First-principles data

Within HSE06 (on a learned potential's structures, which DFT didn't relax again where its forces were small, with any size correction from that potential's own relaxations, and in HSE06's lattice), γ-CuMoO4 is found to have an activation energy for copper migration by the vacancy mechanism along the most favourable path, calculated with HSE06 of 1.06 eV.